| crystal | symmetry | case | theory | remark | A_iso(¹²⁵Te) [MHz] | anisotropic ¹²⁵Te hyperfine constant b (A∥ = a + 2b) [MHz] |
|---|---|---|---|---|---|---|
| diamond cubic silicon | - | defect pair of substitutional tin and substitutional tellurium (Sn_Si–Te_Si), charge +1, spin 1/2, about C3v symmetry, nucleus: Te with 3 Si at 2.62 to 2.63 Å and 1 Sn at 2.83 Å, part of the defect, 2.62 Å from the atom with the most spin | DD-PBE0 on HSE06 geometries | probably depends on the cell's size; the isotropic part lacks core polarization | -2942 | -12.3 |
| beta-Ga2O3 | C2/m | Te on O's site, charge +1, spin 1/2, on the O site with 3 Ga at a mean 1.91 Å, about Cs symmetry, nucleus: Te with 4 Ga at 2.51 to 3.11 Å and 2 O at 2.74 Å, part of the defect and with the most spin | DFT-HSE06 | this charge is never the stable one; the isotropic part lacks core polarization; in a test radical the isotropic part was over 25% off the all-electron value | -541 | -826 |